When Mg at the Nb position in lithium niobite (LiNbO2) (1 in 8) is calculated with LDA (remark: doubtful: it includes the strain energy of another functional's geometry), the substitution energy is 2.03 eV.

We ran PBEsol on Au substituting for Co in Ti2Mn2IrCoGe2 (space group P-4m2) (1 in 4) and found that its substitution energy is 2.03 eV.

When vanadium at the Ti position in Sb3Ti2Zr3 (space group P63/mcm) (1 in 8) is calculated with PBEsol, the substitution energy is 0.94 eV.

We ran r²SCAN on Si at the Al position (next to 6 Al, 3 Cu and 3 Ti) in AlCuTi2 (space group P3m1) (1 in 8) and found that its substitution energy is 0.22 eV.

When Nb substituting for Cr (14-fold site) in Cr (space group Pm-3n) (1 in 32) is calculated with HSE06, the substitution energy is 0.76 eV.

When P at the Cu position in 2H-copper aluminum oxide (1 in 8) is calculated with PBEsol, the substitution energy is 0.81 eV.

We ran LDA on Sb at the S position (next to 3 Cu and 1 Ge) in Cu2GeS3 (copper germanium sulfide) (space group Imm2) (1 in 15) (remark: doubtful: it includes the strain energy of another functional's geometry) and found that its substitution energy is 2.05 eV.

When Te at the S position in CuKS (space group Pnma) (1 in 8) is calculated with PBEsol, the substitution energy is 0.99 eV.

When In at the Mg position (14-fold site) in Ca2Mg3Y (space group P4/mmm) (1 in 12) is calculated with GAM, the substitution energy is -0.62 eV.

We ran GAM on In at the Mg position in CuGaLaMg (space group F-43m) (1 in 8) (remark: doubtful: it includes the strain energy of another functional's geometry) and found that its substitution energy is -0.31 eV.

When Cu at the In position in wolframite-type indium vanadate (1 in 4) is calculated with LDA (remark: doubtful: it includes the strain energy of another functional's geometry), the substitution energy is 4.06 eV.

We ran vdW-DF-C09 on Ir at the Ge position in α-cristobalite germanium dioxide (1 in 8) (remark: doubtful: it includes the strain energy of another functional's geometry) and found that its substitution energy is 5.44 eV.

We ran HSE06 on Se at the Te position (site 2 of 3) in Sc3SiTe2 (space group C2/m) (1 in 12) and found that its substitution energy is -0.72 eV.

We ran r2SCAN+rVV10 on Bi substituting for Sn in BaSn3O4 (space group P-62c) (1 in 12) (remark: doubtful: it includes the strain energy of another functional's geometry) and found that its substitution energy is 1.93 eV.

When Br at the Se position (site 3 of 3) in Cd4Se3Te (space group R3m) (1 in 12) is calculated with r²SCAN, the substitution energy is 0.66 eV.

We ran r²SCAN on Fe at the Ni position (4-fold site) in As4Ca2CoNi3 (space group C222) (1 in 9) and found that its substitution energy is 0.58 eV.

We ran r²SCAN on Nb at the Hf position in HfK2O6Po (space group Fm-3m) (1 in 4) (remark: doubtful) and found that its substitution energy is 1.29 eV.

When Ge at the C position in AuCNb2 (space group P63/mmc) (1 in 8) is calculated with PBEsol, the substitution energy is 4.18 eV.

When Ta at the Rh position in NbRh (space group P4/mmm) (1 in 16) is calculated with PBEsol (remark: doubtful), the substitution energy is 1.37 eV.

When Re substituting for Mn in SrMnP (space group P4/nmm) (1 in 8) is calculated with SevenNet-0 (machine-learned potential), the substitution energy is 0.66 eV.

We ran PBEsol on Cl at the N position in NSSc4 (space group C2/m) (1 in 6) and found that its substitution energy is 1.50 eV.

We ran r2SCAN+D3(BJ)-ATM on Sn substituting for In (site 2 of 5) in In5Al2PAs6 (space group Imm2) (1 in 10) and found that its substitution energy is 1.36 eV.

We ran PET-OMat-S (machine-learned potential) on Co at the Rh position (site 2 of 3) in Ca2Rh3RuSi4 (space group P-4m2) (1 in 12) and found that its substitution energy is 1.01 eV.

When Nb at the vanadium position in Mg3V2O8 (magnesium orthovanadate) (space group R-3m) (1 in 4) is calculated with PBEsol, the substitution energy is -0.57 eV.

When Nb at the Bi position (site 2 of 2) in Bi4GeTe7 (space group P-3m1) (1 in 12) is calculated with r²SCAN (remark: doubtful: it includes the strain energy of another functional's geometry), the substitution energy is 0.22 eV.

We ran PBEsol on Pd at the Cu position in Au2CuIn2Sn (space group P-4m2) (1 in 4) and found that its substitution energy is -0.58 eV.

When Sb at the S position in AgCuHgS4Si (space group I-4) (1 in 16) is calculated with vdW-DF-cx (remark: doubtful: it includes the strain energy of another functional's geometry), the substitution energy is 2.07 eV.

When Fe at the Co position in CoNi4Pd3 (space group C2/m) (1 in 4) is calculated with MACE-MPA-0 (machine-learned potential), the substitution energy is -0.41 eV.

We ran LDA on C at the Sb position in SbSeTe (space group C2/m) (1 in 12) (remark: doubtful: it includes the strain energy of another functional's geometry) and found that its substitution energy is 4.03 eV.

We ran r2SCAN+D3(BJ) on Se at the S position in 2H-niobium disulfide (space group P63/mmc) (1 in 16) and found that its substitution energy is 0.31 eV.

When Co at the Ni position in HfNiP2 (space group P4/nmm) (1 in 8) is calculated with LDA (remark: doubtful: it includes the strain energy of another functional's geometry), the substitution energy is 0.19 eV.

We ran PBEsol on Se at the P position (site 2 of 2) in Al7As3P4 (space group C2) (1 in 8) (remark: doubtful: it relaxed to a cell whose proportions differ from the given one's by over 8%) and found that its substitution energy is 0.52 eV.